Within r2SCAN meta-GGA, the (110) surface of ZrAu2Al in Fm-3m (7.0 Å film) is found to have an electron work function of 4.31 eV.
The (100) surface of Ti3TaW4 in Cmm2 (4.7 Å film) was studied in HISS, where its electron work function equals 3.59 eV.
Within HSE06 hybrid DFT, CGaMo$_2$ MAX phase(10-10) (thickness t = 13.1 Å) is found to have an electron work function of 4.01 eV.
Within AM05, GaMg$_2$(10-10) in R32 (thickness t = 7.7 Å) is found to have an electron work function of 3.01 eV.
Within r2SCAN meta-GGA, C$_2$OZr$_3$(010) in C2/m (thickness t = 9.8 Å) is found to have an electron work function of 2.62 eV.
A two-dimensional structure of CSb$_2$Ta$_2$ in R-3m (3L) was studied in rVV10 (remark: doubtful), where its electron work function equals 4.47 eV.
A (001)-oriented slab of GaInZn (around 12 Å in thickness, indices relative to the ordered structure's axes, outermost Ga exchanged for Pb) was studied in HSE06 hybrid DFT, where its electron work function equals 3.88 eV.
Within r2SCAN meta-GGA, N$_4$OSr$_8$(001) in F-43m (thickness t = 16.2 Å) is found to have an electron work function of 2.65 eV.
Within r2SCAN meta-GGA, a (110) film of FeSi (about 14 Å thick, with Mn for the outermost Fe) (remark: doubtful) is found to have an electron work function of 4.54 eV.
The (110) surface of Fe4Pt5 in I4/mmm (22.7 Å film) was studied in GGA-PBEsol, where its electron work function equals 5.00 eV.
Within r2SCAN+SOC, InIr(010) in C2/m (thickness t = 4.4 Å) is found to have an electron work function of 4.62 eV.
Within HSE06 hybrid DFT, Al$_2$NY$_6$(111) in Fm-3m (thickness t = 21.9 Å) is found to have an electron work function of 3.55 eV.
Within HSE06 hybrid DFT, a (110)-oriented slab of RuV (slab thickness of about 13 Å) is found to have an electron work function of 4.64 eV.
Mo$_2$RhTa$_3$(010) in Cmmm (thickness t = 6.7 Å) was studied in r2SCAN meta-GGA, where its electron work function equals 4.70 eV.
Within r2SCAN+D3(BJ), a sheet of NbPdTe2 in P21/c (2 layers) is found to have an electron work function of 4.63 eV.
Within r2SCAN meta-GGA, the (001) surface of Sn3AsTe2 in C2/m (6.6 Å film) is found to have an electron work function of 4.72 eV.